Simulation summary

1. SnBiSbTe4 (space group #12): rVV10 length of lattice vector a 7.749 Å, length of lattice vector b 4.473 Å, lattice constant c 28.21 Å
2. 4H-ZnS, substitutional arsenic on the sulfur site (site 2 of 2), substituted fraction x = 1/16: PBEsol length of lattice vector a 3.786 Å, lattice constant c 12.52 Å, mean dopant-site bond length (CN = 4) 2.387 Å, relative change in volume per atom 0.762 %